In2Po5 in C2/m, No. 12 was studied in rVV10, where its shear modulus (VRH average) equals 11.05 GPa, its polycrystalline Young's modulus (Hill) equals 28.71 GPa and its Poisson's ratio (Voigt–Reuss–Hill average) equals 0.299. CaMgLa4Zn6 intermetallic in I4/mmm, No. 139 was studied in PET-OMat-S (machine-learned potential), where its shear modulus (VRH average) equals 18.09 GPa, its polycrystalline Young's modulus (Hill) equals 47.18 GPa, its maximum zone-centre phonon frequency ω_max of the modelled cell equals 185.3 cm⁻¹, its CaLa2Zn3–MgLa2Zn3 mixing energy (P4/mmm endmembers as reference) equals -4.564 meV per atom, its Poisson's ratio (Voigt–Reuss–Hill average) equals 0.304 and its aggregate compressional wave velocity VP equals 3.397 km/s. Co5Ni3Ag2 intermetallic in P3m1, No. 156 was studied in PET-OMat-S (machine-learned potential), where its shear modulus (VRH average) equals 62.57 GPa, its polycrystalline Young's modulus (Hill) equals 166.3 GPa, its elastic stiffness c11 equals 277.2 GPa, its elastic stiffness c12 equals 140.0 GPa, its elastic stiffness c13 equals 88.79 GPa and its elastic stiffness c33 equals 274.6 GPa. CdZn5Se4S2 in P31m, No. 157 was studied in Stillinger-Weber (force field), where its shear modulus (VRH average) equals 35.24 GPa, its polycrystalline Young's modulus (Hill) equals 92.21 GPa, its elastic stiffness c11 equals 132.6 GPa, its elastic stiffness c12 equals 60.14 GPa, its elastic stiffness c13 equals 51.24 GPa and its elastic stiffness c33 equals 130.7 GPa. Within PET-OMAD-S (machine-learned potential), AgTaN2 (silver tantalum nitride) in I-42d, No. 122 is found to have a shear modulus (VRH average) of 24.38 GPa, a polycrystalline Young's modulus (Hill) of 69.00 GPa, an elastic stiffness c11 of 163.6 GPa, an elastic stiffness c12 of 117.8 GPa, an elastic stiffness c13 of 120.8 GPa and an elastic stiffness c33 of 176.0 GPa. Within PET-OMAD-S (machine-learned potential), PtAuBi2 intermetallic in R-3m, No. 166 (remark: doubtful: it relaxed to a cell whose proportions differ from the given one's by over 8%) is found to have a shear modulus (VRH average) of 12.87 GPa, a polycrystalline Young's modulus (Hill) of 36.53 GPa, an elastic stiffness c11 of 88.28 GPa, an elastic stiffness c12 of 58.55 GPa, an elastic stiffness c13 of 80.93 GPa and an elastic stiffness c33 of 105.4 GPa. Within MACE-MPA-0 (machine-learned potential), Ba2Ga3Ge (barium gallium germanide) in P6/mmm, No. 191 is found to have a shear modulus (VRH average) of 25.99 GPa, a polycrystalline Young's modulus (Hill) of 62.49 GPa, an elastic stiffness c11 of 77.57 GPa, an elastic stiffness c12 of 18.26 GPa, an elastic stiffness c13 of 17.46 GPa and an elastic stiffness c33 of 56.49 GPa. Hf2Zr2C3 (hafnium zirconium carbide) in P-1, No. 2 was studied in MACE-MPA-0 (machine-learned potential), where its shear modulus (VRH average) equals 116.7 GPa, its polycrystalline Young's modulus (Hill) equals 291.4 GPa, its Poisson's ratio (Voigt–Reuss–Hill average) equals 0.248, its aggregate compressional wave velocity VP equals 6.100 km/s, its polycrystalline transverse sound velocity equals 3.530 km/s and its θD from elastic constants equals 477.6 K. Ga5AlAs2Sb4 in Pm, No. 6 was studied in MACE-MPA-0+D3(BJ) (machine-learned potential), where its shear modulus (VRH average) equals 26.84 GPa, its polycrystalline Young's modulus (Hill) equals 69.59 GPa, its Poisson's ratio (Voigt–Reuss–Hill average) equals 0.296 and its empirically predicted hardness HV equals 4.053 GPa. Within r²SCAN, Al3GaSb4 in P-43m is found to have a shear modulus (VRH average) of 32.65 GPa, a polycrystalline Young's modulus (Hill) of 81.81 GPa, an elastic stiffness c11 of 85.76 GPa, an elastic stiffness c12 of 39.86 GPa, an elastic stiffness c44 of 41.36 GPa and a Poisson's ratio (Voigt–Reuss–Hill average) of 0.253. NbCoSi (niobium cobalt silicide) in F-43m, No. 216 was studied in HSE, where its shear modulus (VRH average) equals 124.6 GPa, its polycrystalline Young's modulus (Hill) equals 313.6 GPa, its elastic stiffness c11 equals 386.6 GPa, its elastic stiffness c12 equals 131.8 GPa, its elastic stiffness c44 equals 122.7 GPa and its Poisson's ratio (Voigt–Reuss–Hill average) equals 0.259. Within PET-MAD-S 1.6 (machine-learned potential), Ba8CaSe3Te6 in P31m, No. 157 is found to have a shear modulus (VRH average) of 20.19 GPa, a polycrystalline Young's modulus (Hill) of 50.54 GPa, a maximum zone-centre phonon frequency ω_max of the modelled cell of 161.9 cm⁻¹, a Ca3SeTe2–Ba3SeTe2 mixing energy (P-3m1 endmembers as reference) of 15.93 meV per atom, a Poisson's ratio (Voigt–Reuss–Hill average) of 0.251 and an aggregate compressional wave velocity VP of 3.501 km/s.